- diamond cubic Si (No. 227), interstitial Rh, energetically preferred configuration in each charge state: DD-r2SCAN relaxation volume (charge -1, Fermi level at the valence band top) 4.8 Å³, relaxation volume (charge -1, Fermi level at the conduction band bottom) 7.6 Å³, slope of the formation energy with tensile biaxial strain in the (001) plane (charge -1, Fermi level at the valence band top) -38 meV/%, slope of the formation energy with tensile strain under uniaxial stress along [110] (charge -1, Fermi level at the valence band top, minimum over orientations) -23 meV/%, slope of the formation energy with tensile strain under uniaxial stress along [110] (charge -1, Fermi level at the valence band top, maximum over orientations) -13 meV/%